Simulation summary

Task: estimate the PET-MAD-S 1.6 (machine-learned potential) result for CsTlI2 (R3m, No. 160).
Answer: V/N 50 Å³ per atom

Task: estimate the SevenNet-l3i5 (machine-learned potential) result for CdTl4P4S (R3m) (at 1 GPa).
Answer: lowest zone-centre optic mode frequency (negative when imaginary) 25.21 1/cm

Task: estimate the PBEsol on HSE06 bands + spin-orbit coupling result for InAlP2 (P-4m2) (+1% biaxial strain in the (110) plane) (remark: doubtful).
Answer: out-of-plane electron mobility at room temperature under in-plane strain 152.9 cm²/(V s)
In experiments on Al0.5In0.5P (alloy, F-43m), the electron mobility is 400 cm²/(V s) (1e+17 carriers per cm³, 300 K, n-type, Se-doped).

Q: What does LDA give for Zn<sub>2</sub>CsRbAs<sub>2</sub> (P-3m1, no. 164)?
A: The formation energy from the elements is -0.4 eV/atom.